[GGA-PBEsol] Pr-substituted polar orthorhombic HfO2 with Pr on 18.8% of cation sites and 4.69% of the O sites vacant to compensate it, zero stress, one Hf26Pr6O61 special quasirandom structure (SQS) (remark: not checked against measurements; the polar phase is strongly distorted): bulk modulus (Voigt–Reuss–Hill average) = 198 GPa, arithmetic mean of the Voigt and Reuss shear moduli = 87 GPa
[LDA] polar orthorhombic (Pca21) ZrO2 with Si on 3.12% of the cation sites and Sn on 3.12% of the cation sites, stress-free, one quasi-random Zr30SiSnO64 cell (remark: not checked against measurements): bulk modulus (Voigt–Reuss–Hill average) = 204 GPa, arithmetic mean of the Voigt and Reuss shear moduli = 99 GPa
[r2SCAN+rVV10] polar orthorhombic (Pca21) HfO2 with Ba on 3.12% of the cation sites and Ta on 6.25% of the cation sites, stress-free, one quasi-random Hf29Ta2BaO64 cell (remark: not checked against measurements): bulk modulus (Voigt–Reuss–Hill average) = 214 GPa, arithmetic mean of the Voigt and Reuss shear moduli = 112 GPa
[r2SCAN+rVV10] Y-doped polar orthorhombic HfO2 (Pca2₁) with Y on 12.5% of cation sites, compensating vacancies on 3.12% of O sites, and the dopants filling adjacent cation planes normal to b in turn, Hf28Y4O62 supercell, cell shape and volume relaxed to zero stress (remark: not checked against measurements): bulk modulus (Voigt–Reuss–Hill average) = 211 GPa, arithmetic mean of the Voigt and Reuss shear moduli = 100 GPa
[r²SCAN] Gd,Ti-codoped polar orthorhombic (Pca2_1) Hf0.5Zr0.5O2 with Gd on 6.25% and Ti on 3.12% of the cation sites and compensating vacancies on 1.56% of the O sites, zero stress, one Zr15Hf14Gd2TiO63 special quasirandom structure (SQS) (remark: not checked against measurements; uncertain, as one strain is very soft): bulk modulus (Voigt–Reuss–Hill average) = 197 GPa, arithmetic mean of the Voigt and Reuss shear moduli = 97 GPa
[r2SCAN+rVV10] magnesium and molybdenum co-doped tetragonal-phase HfO2 (P42/nmc), at 6.25% and 6.25% of cation sites, respectively, zero stress, one Hf28Mg2Mo2O64 special quasirandom structure (SQS) (remark: not checked against measurements; the tetragonal cell is distorted, and is tetragonal only on average): bulk modulus (Voigt–Reuss–Hill average) = 212 GPa, arithmetic mean of the Voigt and Reuss shear moduli = 67 GPa
[r2SCAN+rVV10] Mg-doped monoclinic Hf0.75Zr0.25O2 (P21/c) with Mg on 3.12% of cation sites and charge-compensating vacancies on 1.56% of O sites, zero stress, one Hf23Zr8MgO63 special quasirandom structure (SQS) (remark: not checked against measurements): bulk modulus (Voigt–Reuss–Hill average) = 196 GPa, arithmetic mean of the Voigt and Reuss shear moduli = 98 GPa
[r2SCAN+rVV10] P42/nmc tetragonal ZrO2:(Al,H), Al on 6.25% of cation sites, H on 3.12% of anion sites, zero stress, one Zr30Al2O62H2 special quasirandom structure (SQS) (remark: not checked against measurements): bulk modulus (Voigt–Reuss–Hill average) = 170 GPa, arithmetic mean of the Voigt and Reuss shear moduli = 64 GPa
[r²SCAN] polar orthorhombic (Pca21) ZrO2 with Zn on 6.25% of the cation sites and W on 6.25% of the cation sites, stress-free, one quasi-random Zr28Zn2W2O64 cell (remark: not checked against measurements): bulk modulus (Voigt–Reuss–Hill average) = 167 GPa, arithmetic mean of the Voigt and Reuss shear moduli = 91 GPa
[GGA-PBEsol] Ho-substituted polar orthorhombic Hf0.5Zr0.5O2 with Ho on 18.8% of cation sites and 4.69% of the O sites vacant to compensate it, zero stress, one Hf13Zr13Ho6O61 special quasirandom structure (SQS) (remark: not checked against measurements; the polar phase is strongly distorted; a more distorted form of the stress-free polar phase is lower): bulk modulus (Voigt–Reuss–Hill average) = 185 GPa, arithmetic mean of the Voigt and Reuss shear moduli = 74 GPa
[r²SCAN] polar orthorhombic ZrO2 (space group Pca2_1) with 3.12% of the cations replaced by Sc and 1.56% of the anions replaced by H, zero stress, one Zr31ScO63H special quasirandom structure (SQS) (remark: not checked against measurements): bulk modulus (Voigt–Reuss–Hill average) = 204 GPa, arithmetic mean of the Voigt and Reuss shear moduli = 105 GPa
[HSE] Pca2₁ Hf0.75Zr0.25O2 with 6.25% Ge on the cation sites, zero stress, one Hf23Zr7Ge2O64 special quasirandom structure (SQS) (remark: not checked against measurements; uncertain, as one strain is very soft): bulk modulus (Voigt–Reuss–Hill average) = 175 GPa, arithmetic mean of the Voigt and Reuss shear moduli = 91 GPa